Formula	Space group	System	Theory	Remark	Result
germanium	-	substitutional Al paired with substitutional S	DFT-HSE06	-	binding energy E_b (positive if bound) for Fermi level at the valence band maximum 1.17 eV; binding energy E_b (positive if bound) for Fermi level in the middle of the gap 1.08 eV; binding energy E_b (positive if bound) for Fermi level at the conduction band minimum 0.77 eV; binding energy E_b (positive if bound) for neutral defects 1.38 eV
α-Al2O3	R-3c	Hf on Al's site next to Zn on Al's site	DFT-HSE06	Hf_Al–Zn_Al(-2) is lower with its parts further apart	binding energy E_b (positive if bound) for (Hf_Al–Zn_Al)′′ from Hf_Al′ + Zn_Al′ -0.04 eV
gallium nitride	-	interstitial Pd (Pd_i) diffusion, q = +2, unpaired electrons: 2	DFT-HSE06	If the spin changes on the way, to 0 unpaired electrons, the barrier in r2SCAN could be as low as 0.41 eV; If the spin changes on the way, to 0 unpaired electrons, the barrier in HSE06 could be as low as 0.44 eV; this method missed its lab check	migration energy within the (0 0 1) plane 0.63 eV
trigonal Bi2SbTe3	P-3m1	-	r2SCAN+rVV10	-	shortest Sb–Sb distance 2.94 Å; closest Bi–Te contact distance 3.06 Å
LaYO2(O2)	Cm	(010) surface, ending in LaYO2(O2) over LaYO2(O2), from the bulk band edges	DFT-HSE06	-	electron affinity χ -0.1 eV
quadruple perovskite YMn3Al4O12	-	(110) surface, 2 O termination above O	r2SCAN+U	-	average surface energy of the two slab faces 1.66 J m-2; offset of occupied surface levels above the VB edge 0.69 eV; depth of empty surface states below the conduction band minimum 1.06 eV; mean direction-averaged surface stress (tensile positive) 3.2 N/m
orthorhombic La3Gd5O12	I2_12_12_1	(101) surface, O termination above GdO, La2O2, GdO, O and GdO, from the bulk band edges	DFT-HSE06	-	VBM depth below vacuum 5.2 eV
rhombohedral magnesium orthotellurate	R3	O self-interstitial	r2SCAN with HSE06 band edges	-	unpaired-electron count n_unp at a net charge of +1 1; unpaired-electron count n_unp at a net charge of 0 0.00; unpaired-electron count n_unp at a net charge of -1 1; unpaired-electron count n_unp at a net charge of -2 0.00